Simulation summary

r²SCAN+U gives CrWO₄ (#7) a Nv at 300 K of 4.3e+19 cm^-3, an energy separation to the next valence band of the same spin of 0.11 eV and an absolute VBM↑–VBM↓ separation of 2.55 eV.

r²SCAN+U predicts that RaLa₂Mn₂O₇ (#139) has a 450 nm reflectance of 10 %, a 550 nm reflectance of 9 %, a 633 nm reflectance of 12 % and a 650 nm reflectance of 16 %.

r²SCAN predicts that Mg₃IrZn₂ (#10) has an interband part of Im ε(ω) at a photon energy of 0.5 eV of 49, an interband part of Im ε(ω) at a photon energy of 0.75 eV of 51, an interband part of Im ε(ω) at a photon energy of 1 eV of 46, an interband part of Im ε(ω) at a photon energy of 1.25 eV of 44, an interband part of Im ε(ω) at a photon energy of 1.5 eV of 33 and an interband part of Im ε(ω) at a photon energy of 2 eV of 23.

r²SCAN+rVV10 shifted to the HSE06 gap predicts that Ba₂Hf₃Se₈ (#12) has a long-wavelength index of refraction of 2.61, an optical dielectric constant of 6.79, a refractive index at 589 nm of 3.01, a Δn(λ → ∞) of 0.138, an optical birefringence at 589 nm of 0.447 and a photon energy at which the direct absorption coefficient reaches 1 μm⁻¹ of 2.16 eV.